DFT results

| compound | case | method | remark | result |
|---|---|---|---|---|
| low-density a-InGaZnO₄ model with ρ = 5.53 g·cm⁻³ | O atom (bonded to 1 In, 2 Ga and 1 Zn; to 1 In and 2 Ga without the defect; 3.12 Å from the defect) at interstitial H (charge +1; as a hydroxyl; nearest metals Zn at 2.6 Å, In at 2.7 Å, In at 2.8 Å, Ga at 3.2 Å and Ga at 3.2 Å) | LAK on r2SCAN geometries | such values missed their lab check; a learned potential made the glass; includes a lasting rearrangement of the glass | quadrupole coupling C_Q of ¹⁷O 4.19 MHz |
| bare monoclinic HfO2(001) | ordered monolayer of the phosphonic acid C6H7O3P (R-PO(OH)2 → RPO3H* + H*, R = phenyl, H* on a surface anion), 2.53 molecules per nm², 2 per cell | rev-vdW-DF2 | this kind of calculation missed its lab check; such tilts were far too large; protons moved, so the layer isn't quite the equation's product; includes a rearrangement of the surface | mean tilt of the tails from the surface normal 23 degrees |
| CO* on O-precovered Ru(101̄5), 8.9 O nm⁻² | surface cell area 1.35 nm² | rev-vdW-DF2 | this method missed its lab check on clean surfaces; the search may have missed a lower arrangement of the layer | adsorption energy (negative if bound) -1.47 eV; change in adsorption energy from the clean surface (positive if weaker) 0.70 eV |
| amorphous SiO₂ with 4.1 OH per 100 Å² of surface | reaction O-[C3H9Si]* + AlCl3 → O-AlCl2* + [C3H9Si]Cl at a full inhibitor layer of (dimethylamino)trimethylsilane (bound by SiMe3(NMe2) + H* → SiC3H9* + C2H7N; 2.8 per nm²), less one molecule per cell,, 1.45 nm² supercell | rev-vdW-DF2//r2SCAN+rVV10 | not checked against measurements; one patch of a glass that a learned potential made; the slab has a lower form | transition-state energy (relative to the separated reactants) 0.24 eV; activation barrier (from the adsorbed state) 1.53 eV; reaction energy (from the separated reactants to the adsorbed products) -0.43 eV; reaction energy (from the separated reactants to the separated products) -0.47 eV |